## amorphous InGaZnO4 generated with a cooling rate of 270 K/ps, O atom (bonded to 1 In and 2 Ga; 3.23 Å from the defect) at an O vacancy (charge 0; the missing O was bonded to 1 Ga and 2 Zn; nearest metals Ga at 1.5 Å, Zn at 1.7 Å, Zn at 1.9 Å, Ga at 2.7 Å and Ga at 2.7 Å)
HSE06 on r²SCAN geometries results
remark: such values missed their lab check; a learned potential made the glass; includes a lasting rearrangement of the glass
¹⁷O quadrupole coupling C_Q (eQV_zz/h): 3.41 MHz

## In-Ga-O in the amorphous phase (In:Ga at. ratio 3:1), O atom (bonded to 1 In and 2 Ga; 2.87 Å from the defect) at interstitial H (charge +1; as a hydroxyl; nearest metals In at 2.8 Å, Ga at 2.9 Å, In at 2.9 Å, In at 3.1 Å and In at 3.1 Å)
LAK on r²SCAN geometries results
remark: such values missed their lab check; a learned potential made the glass; includes a lasting rearrangement of the glass
¹⁷O quadrupole coupling C_Q (eQV_zz/h): 5.22 MHz

## In-Ga-Zn oxide (amorphous, 1:4:1 metal atomic ratio), O atom (bonded to 4 Ga; 3.62 Å from the defect) at an O vacancy (charge 0; the missing O was bonded to 3 Ga; nearest metals Ga at 1.6 Å, Ga at 1.7 Å, Ga at 2.4 Å, Ga at 2.8 Å and Ga at 3.2 Å)
r²SCAN results
remark: such values missed their lab check; a learned potential made the glass
¹⁷O quadrupole coupling C_Q (eQV_zz/h): 2.83 MHz
quadrupolar asymmetry parameter η_Q: 0.53

## In-Ga-Zn oxide (amorphous, 2:1:2 metal atomic ratio), O atom (bonded to 2 In and 2 Zn; 2.79 Å from the defect) at an O vacancy holding one H (charge -1; as H on metal; the missing O was bonded to 2 Ga and 1 Zn; nearest metals Zn at 1.7 Å, Ga at 1.8 Å, Ga at 2.6 Å, Zn at 2.9 Å and In at 3.2 Å)
HSE06 on r²SCAN geometries results
remark: such values missed their lab check; a learned potential made the glass; it may ionize in a larger cell; metals trap two of the electrons, and in HSE06 such forms are almost never as stable as charge +1; includes a lasting rearrangement of the glass
¹⁷O quadrupole coupling C_Q (eQV_zz/h): -2.16 MHz

## amorphous In-Ga oxide (In:Ga = 1:5), O atom (bonded to 3 Ga; 2.80 Å from the defect) at an O vacancy (charge +2; the missing O was bonded to 3 Ga; nearest metals Ga at 2.0 Å, Ga at 2.2 Å, Ga at 2.3 Å, Ga at 3.2 Å and Ga at 3.9 Å)
r²SCAN results
remark: such values missed their lab check; a learned potential made the glass
¹⁷O quadrupole coupling C_Q (eQV_zz/h): 5.40 MHz
quadrupolar asymmetry parameter η_Q: 0.20

## amorphous Ga-Zn oxide (Ga:Zn = 1:5), O atom (bonded to 1 Ga and 2 Zn at 1.84 to 1.95 Å), defect-free, quenched sample 1
r²SCAN results
remark: such values missed their lab check; a learned potential made the glass; the sign means little, as η is near 1
¹⁷O quadrupole coupling C_Q (eQV_zz/h): 3.90 MHz
quadrupolar asymmetry parameter η_Q: 0.98

## In-Ga-Zn oxide (amorphous, 3:1:2 metal atomic ratio), O atom (bonded to 3 In and 1 Zn; 3.26 Å from the defect) at interstitial H (charge +1; as a hydroxyl; nearest metals Ga at 2.4 Å, In at 2.6 Å, In at 2.6 Å, Zn at 2.7 Å and In at 2.8 Å)
r²SCAN results
remark: such values missed their lab check; a learned potential made the glass
¹⁷O quadrupole coupling C_Q (eQV_zz/h): 3.11 MHz
quadrupolar asymmetry parameter η_Q: 0.79

## Ga-Zn-O in the amorphous phase (Ga:Zn at. ratio 5:1), O atom (bonded to 3 Ga; 3.72 Å from the defect) at interstitial H (charge -1; as a hydroxyl; nearest metals Ga at 2.4 Å, Ga at 2.6 Å, Ga at 2.6 Å, Ga at 2.8 Å and Zn at 2.8 Å)
r²SCAN results
remark: such values missed their lab check; a learned potential made the glass; it may ionize in a larger cell; metals trap two of the electrons, and in HSE06 such forms are almost never as stable as charge +1; includes a lasting rearrangement of the glass; the sign means little, as η is near 1
¹⁷O quadrupole coupling C_Q (eQV_zz/h): 4.42 MHz
quadrupolar asymmetry parameter η_Q: 0.91

## amorphous In-Ga-Zn oxide (In:Ga:Zn = 4:1:1), O atom (bonded to 3 In; to 3 In and 1 Ga without the defect; 2.87 Å from the defect) at an O vacancy holding one H (charge -1; as H on metal; the missing O was bonded to 1 In and 2 Ga; nearest metals Zn at 1.7 Å, In at 1.8 Å, In at 2.3 Å, In at 2.4 Å and Ga at 3.5 Å)
LAK on r²SCAN geometries results
remark: such values missed their lab check; a learned potential made the glass; metals trap two of the electrons, and in HSE06 such forms are almost never as stable as charge +1; the sign means little, as η is near 1
¹⁷O quadrupole coupling C_Q (eQV_zz/h): 2.83 MHz

## In-Ga-Zn oxide (amorphous, 1:2:1 metal atomic ratio), O atom (bonded to 2 Ga and 1 Zn; 3.64 Å from the defect) at interstitial H (charge -1; as H on metal; nearest metals Zn at 1.5 Å, Ga at 2.1 Å, In at 3.3 Å, Zn at 3.4 Å and Ga at 3.5 Å)
HSE06 on r²SCAN geometries results
remark: such values missed their lab check; a learned potential made the glass; usually not the lowest form at this charge; includes a lasting rearrangement of the glass
¹⁷O quadrupole coupling C_Q (eQV_zz/h): 6.04 MHz

## amorphous Ga2O3, O atom (bonded to 3 Ga; 2.80 Å from the defect) at interstitial H (charge +1; as a hydroxyl; nearest metals Ga at 2.5 Å, Ga at 2.7 Å, Ga at 2.8 Å, Ga at 2.8 Å and Ga at 2.8 Å)
r²SCAN results
remark: such values missed their lab check; a learned potential made the glass
¹⁷O quadrupole coupling C_Q (eQV_zz/h): 5.64 MHz
quadrupolar asymmetry parameter η_Q: 0.34

## amorphous form of In2O3, O atom (bonded to 3 In at 2.02 to 2.09 Å), defect-free quenched configuration #3
LAK on r²SCAN geometries results
remark: such values missed their lab check; a learned potential made the glass
¹⁷O quadrupole coupling C_Q (eQV_zz/h): 4.70 MHz

## In-Ga-Zn oxide (amorphous, 4:2:3 metal atomic ratio), O atom (bonded to 2 In, 1 Ga and 1 Zn; 3.75 Å from the defect) at interstitial H (charge -1; as H on metal; nearest metals In at 1.8 Å, Zn at 1.8 Å, Ga at 2.8 Å, In at 2.9 Å and Zn at 3.0 Å)
r²SCAN results
remark: such values missed their lab check; a learned potential made the glass; usually not the lowest form at this charge
¹⁷O quadrupole coupling C_Q (eQV_zz/h): 2.39 MHz
quadrupolar asymmetry parameter η_Q: 0.51

## In-Ga-Zn oxide (amorphous, 3:1:1 metal atomic ratio), O atom (bonded to 2 In, 1 Ga and 1 Zn; 3.84 Å from the defect) at an O vacancy holding one H (charge +1; as H on metal; the missing O was bonded to 2 In and 1 Zn; nearest metals In at 1.9 Å, In at 2.2 Å, Zn at 3.0 Å, Ga at 3.2 Å and In at 3.7 Å)
HSE06 on r²SCAN geometries results
remark: such values missed their lab check; a learned potential made the glass; includes a lasting rearrangement of the glass
¹⁷O quadrupole coupling C_Q (eQV_zz/h): -3.87 MHz

## In-Ga-Zn oxide (amorphous, 1:1:4 metal atomic ratio), O atom (bonded to 4 Zn at 1.89 to 2.08 Å), defect-free quenched configuration #4
LAK on r²SCAN geometries results
remark: such values missed their lab check; a learned potential made the glass
¹⁷O quadrupole coupling C_Q (eQV_zz/h): 1.91 MHz

## In-Ga-Zn oxide (amorphous, 1:3:6 metal atomic ratio), O atom (bonded to 1 Ga and 3 Zn; to 2 Ga and 2 Zn without the defect; 3.35 Å from the defect) at interstitial H (charge +1; as a hydroxyl; nearest metals Zn at 2.4 Å, Ga at 2.4 Å, Ga at 2.5 Å, Ga at 2.5 Å and Zn at 2.6 Å)
LAK on r²SCAN geometries results
remark: such values missed their lab check; a learned potential made the glass; includes a lasting rearrangement of the glass; the sign means little, as η is near 1
¹⁷O quadrupole coupling C_Q (eQV_zz/h): 2.09 MHz

## amorphous In-Ga-Zn oxide (In:Ga:Zn = 2:3:1), O atom (bonded to 1 In and 2 Ga; to 3 Ga without the defect; 2.52 Å from the defect) at interstitial H (charge -1; as H on metal; nearest metals Ga at 1.5 Å, Ga at 1.9 Å, Ga at 3.1 Å, Ga at 3.6 Å and In at 3.8 Å)
HSE06 on r²SCAN geometries results
remark: such values missed their lab check; a learned potential made the glass; usually not the lowest form at this charge; includes a lasting rearrangement of the glass
¹⁷O quadrupole coupling C_Q (eQV_zz/h): 2.66 MHz

## Ga-Zn-O in the amorphous phase (Ga:Zn at. ratio 1:1), O atom (bonded to 2 Ga and 1 Zn; 2.81 Å from the defect) at interstitial H (charge -1; as H on metal; nearest metals Zn at 1.6 Å, Ga at 2.2 Å, Ga at 2.4 Å, Ga at 2.9 Å and Ga at 3.0 Å)
r²SCAN results
remark: such values missed their lab check; a learned potential made the glass; usually not the lowest form at this charge
¹⁷O quadrupole coupling C_Q (eQV_zz/h): 4.95 MHz
quadrupolar asymmetry parameter η_Q: 0.36

## amorphous In-Ga-Zn oxide (In:Ga:Zn = 1:3:2), O atom (bonded to 2 In, 1 Ga and 1 Zn at 1.99 to 2.18 Å), defect-free, quenched sample 3
r²SCAN results
remark: such values missed their lab check; a learned potential made the glass
¹⁷O quadrupole coupling C_Q (eQV_zz/h): -2.54 MHz
quadrupolar asymmetry parameter η_Q: 0.12

## In-Ga-Zn oxide (amorphous, 1:1:2 metal atomic ratio), O atom (bonded to 2 In and 2 Zn; 3.87 Å from the defect) at an O vacancy (charge 0; the missing O was bonded to 2 In and 2 Zn; nearest metals Zn at 1.7 Å, In at 2.0 Å, In at 2.1 Å, Zn at 2.4 Å and In at 3.2 Å)
LAK on r²SCAN geometries results
remark: such values missed their lab check; a learned potential made the glass; the sign means little, as η is near 1
¹⁷O quadrupole coupling C_Q (eQV_zz/h): -2.65 MHz

## In-Zn-O in the amorphous phase (In:Zn at. ratio 1:2), O atom (bonded to 2 In and 2 Zn; 3.03 Å from the defect) at interstitial H (charge -1; as a hydroxyl; nearest metals Zn at 2.5 Å, Zn at 2.5 Å, In at 2.5 Å, Zn at 2.6 Å and Zn at 2.8 Å)
r²SCAN results
remark: such values missed their lab check; a learned potential made the glass; metals trap two of the electrons, and in HSE06 such forms are almost never as stable as charge +1
¹⁷O quadrupole coupling C_Q (eQV_zz/h): 2.53 MHz
quadrupolar asymmetry parameter η_Q: 0.68

## In-Zn-O in the amorphous phase (In:Zn at. ratio 2:1), O atom (bonded to 3 In; 1.87 Å from the defect) at interstitial H (charge -1; as a hydroxyl; nearest metals Zn at 2.5 Å, Zn at 2.6 Å, In at 2.6 Å, In at 2.6 Å and In at 2.8 Å)
LAK on r²SCAN geometries results
remark: such values missed their lab check; a learned potential made the glass; it may ionize in a larger cell; metals trap two of the electrons, and in HSE06 such forms are almost never as stable as charge +1; includes a lasting rearrangement of the glass
¹⁷O quadrupole coupling C_Q (eQV_zz/h): 3.44 MHz

## In-Ga-Zn oxide (amorphous, 2:1:3 metal atomic ratio), O atom (bonded to 3 In and 1 Ga; to 2 In and 1 Ga without the defect; 2.68 Å from the defect) at an O vacancy holding two H (charge 0; as two H on metals; the missing O was bonded to 1 In, 1 Ga and 2 Zn; nearest metals Ga at 1.9 Å, Zn at 2.1 Å, Zn at 2.1 Å, In at 2.4 Å and Zn at 3.3 Å)
HSE06 on r²SCAN geometries results
remark: such values missed their lab check; a learned potential made the glass; the sign means little, as η is near 1
¹⁷O quadrupole coupling C_Q (eQV_zz/h): 3.32 MHz

## In-Ga-O in the amorphous phase (In:Ga at. ratio 1:2), O atom (bonded to 3 Ga; 3.43 Å from the defect) at interstitial H (charge -1; as a hydroxyl; nearest metals Ga at 2.4 Å, In at 2.5 Å, In at 2.8 Å, Ga at 2.9 Å and Ga at 3.0 Å)
HSE06 on r²SCAN geometries results
remark: such values missed their lab check; a learned potential made the glass; it may ionize in a larger cell; metals trap two of the electrons, and in HSE06 such forms are almost never as stable as charge +1
¹⁷O quadrupole coupling C_Q (eQV_zz/h): 4.49 MHz

## amorphous In-Ga-Zn oxide (In:Ga:Zn = 2:1:1), O atom (bonded to 4 In at 2.10 to 2.30 Å), defect-free, quenched sample 7
r²SCAN with semicore states results
remark: such values missed their lab check; a learned potential made the glass
¹⁷O quadrupole coupling C_Q (eQV_zz/h): -2.35 MHz